Computed values

With r2SCAN+rVV10, we obtain for N-covered NiAl(110) at a coverage of 8.7 N atoms/nm², starting from the clean surface (0.92 nm² surface cell) (remark: a rebuilt layer, which a real surface needn't reach; from a provisional projection) an arithmetic mean of the N-Al ICOHP over added N atoms bonded to 3 Al of -6.42 eV and a mean N-Al bond order (ICOBI) for added N bonded to 3 Al of 0.78.